crystal & space group & case & functional & remark & result & experiment \\
\hline
Ba$_{4}$PdCuZn$_{2}$ & P$\bar{6}$m2 & - & DFT-PBEsol & - & density of states N(E) averaged over approximately E$_{F}$ ± 0.4 eV 0.847 states/eV per atom & - \\
Fe$_{5}$Sn & P2/m & - & DFT-PBEsol & - & density of states N(E) averaged over approximately E$_{F}$ ± 0.4 eV 0.922 states/eV per atom; degree of spin polarisation around E$_{F}$ -26.72 %; largest single-site spin moment (m$_{max}$) 2.461 μ_B & - \\
Bi$_{2}$S$_{3}$O$_{12}$ & C2/c & - & GW (G0W0 from HSE06) & - & computed largest eigenvalue gap in the neighborhood of the Fermi level 7.256 eV; computed energy gap between occupied and unoccupied states 7.256 eV & - \\
Ga$_{4}$Al$_{3}$InAs$_{6}$Sb$_{2}$ & Cm & - & DFT-r2SCAN & - & electron effective mass 0.08 mₑ & - \\
MgMn$_{2}$O$_{8}$ & - & W$_{\mathrm{Mn}}$ in a sheet, substitution level 1/6 & r2SCAN+rVV10 & doubtful: it includes the strain energy of another functional's geometry & substitution energy -2.05 eV & - \\
Ta3V2C5 & I4/mmm & (110) surface, 6.5 Å film & DFT-r2SCAN & - & computed E$_{gap}$ 0.00 eV & - \\
NbV$_{2}$Ru$_{6}$Zn$_{3}$ & Immm & - & DFT-r2SCAN & - & average distance d$_{avg}$ from V to the 8 nearest atoms 2.585 angstrom & - \\
K$_{4}$Cu$_{2}$PSb & Amm2 & - & HSEsol & - & computed largest eigenvalue gap in the neighborhood of the Fermi level 1.782 eV; computed energy gap between occupied and unoccupied states 1.782 eV & - \\
FeRhCo$_{2}$(100) slab & I$\bar{4}$m2 & t$_{film}$ = 5.4 Å & DFT-r2SCAN & - & average nearest-neighbor distance ⟨d$_{NN}$⟩ 2.505 angstrom; film thickness t from the outermost nuclear positions 3.686 angstrom; separation of the closest pair of atoms 2.461 angstrom & - \\
HfZr$_{2}$Cu(110) slab & P4/mmm & t$_{film}$ = 4.4 Å & DFT-HSE06 & doubtful: it includes the strain energy of another functional's geometry & surface formation energy 1.61 J/m2 & - \\
In$_{3}$Ga$_{2}$P$_{3}$Sb$_{2}$ & Cm & - & revPBE0 & - & computed largest eigenvalue gap in the neighborhood of the Fermi level 1.264 eV; computed energy gap between occupied and unoccupied states 1.264 eV & - \\
Si2CN4 & Aea2 & - & AK13 & - & computed largest eigenvalue gap in the neighborhood of the Fermi level 5.271 eV; computed energy gap between occupied and unoccupied states 5.271 eV & - \\
BaMg$_{2}$MnSe$_{4}$ & Cmcm & - & PBEsol+DMFT & - & largest screened d-shell local moment in the paramagnetic phase 4.721 μ_B; highest instantaneous on-site magnetic moment of the d electrons 4.750 μ_B & - \\
T-YNbO$_{4}$ & - & Mn$_{\mathrm{Nb}}$, substitution level 1/10 & DFT-HSE06 & - & computed largest eigenvalue gap in the neighborhood of the Fermi level 3.706 eV; computed energy gap between occupied and unoccupied states 3.706 eV; net spin magnetisation per cell 2 μ_B; largest single-site spin moment (m$_{max}$) 1.698 μ_B & undoped YNbO4 (C2/c): band gap 4.1 eV \\
In$_{4}$GaPSb$_{4}$(010) slab & Cm & t$_{film}$ = 4.5 Å & DFT-PBEsol & - & surface formation energy 0.41 J/m2 & - \\
ZnGePAs(010) slab & Cc & t$_{film}$ = 15.7 Å & DFT (LDA) & doubtful: it includes the strain energy of another functional's geometry & surface formation energy 0.89 J/m2 & - \\
Sc$_{5}$AgSe$_{8}$ & F$\bar{4}$3m & - & DFT (LDA) & - & computed E$_{gap}$ 1.14 eV & - \\
Rb$_{2}$AgNbS$_{4}$(010) slab & Fddd & t$_{film}$ = 6.8 Å & DFT-PBEsol & - & electron affinity χ 2.70 eV & - \\
InGaZnO$_{4}$ & R3m & Ir$_{\mathrm{Ga}}$, substitution level 1/4 & optB88-vdW & doubtful: it includes the strain energy of another functional's geometry & substitution energy 5.56 eV & - \\
Au$_{9}$Ag$_{2}$Sn & P4/mmm & - & HSE03 & - & density of states N(E) averaged over approximately E$_{F}$ ± 0.4 eV 0.287 states/eV per atom & - \\
Ag$_{2}$ZnSiO$_{4}$ & Pc & Au$_{\mathrm{Zn}}$, substitution level 1/4 & r2SCAN+rVV10 & doubtful & computed largest eigenvalue gap in the neighborhood of the Fermi level 0.510 eV & - \\
Pb2SnSTe2 & P3m1 & (11-20) surface, 8.8 Å film & DFT-r2SCAN & - & electron affinity χ 3.51 eV & - \\
TaAsTe(100) slab & Immm & t$_{film}$ = 5.4 Å & DFT-r2SCAN & - & surface formation energy 1.00 J/m2 & - \\
AlN & F-43m & Ru substituting for Al, 3.7% Ru & DFT-PBEsol & - & net spin magnetisation per cell 1 μ_B; largest single-site spin moment (m$_{max}$) 0.356 μ_B & - \\